{"compound": "La2AuGe2", "space_group": "I41/amd", "method": "r²SCAN", "formation energy [eV/atom]": -0.9}
{"compound": "trigonal Al₂Ru₃Fe", "space_group": "P3̄m1, no. 164", "method": "r²SCAN", "formation energy [eV/atom]": -0.5}
{"compound": "trigonal SnTl₂ZnSr₂", "space_group": "P3m1, no. 156", "method": "r²SCAN", "formation energy [eV/atom]": -0.5}
{"compound": "tetragonal TaAs", "space_group": "I4₁md, no. 109", "method": "r2SCAN+rVV10", "formation energy [eV/atom]": -0.7}
{"compound": "monoclinic Ta₂AuCuSe₅", "space_group": "P2₁/m, no. 11", "method": "r2SCAN+rVV10", "formation energy [eV/atom]": -0.6}
{"compound": "Ti7Si3", "space_group": "I4", "method": "r²SCAN", "formation energy [eV/atom]": -0.6}
{"compound": "tetragonal NiNb₃Si₂", "space_group": "I4/mmm, no. 139", "method": "r²SCAN", "formation energy [eV/atom]": -0.6}
{"compound": "KZn2Po2", "space_group": "P-1", "method": "r²SCAN", "formation energy [eV/atom]": -0.5}